Within RPA@r2SCAN, MgInF5 in Immm is found to have a ΔEf of -3.08 eV per atom.
Within PBEsol, Ga6O in R-3m is found to have a mean atomic volume of 20.4 Å^3/atom.